DFT results

Compound  Symmetry  System  Method  Bader charge of Cl [e]  Bader volume of Cl [Å³]
titanium disilicide  Fddd  Cl_i defect, most stable site, Cl takes a site of Si and pushes that atom out, Cl next to 5 Ti and 10 Si, host Si displaced off the lattice sites  r2SCAN  -0.80  17.2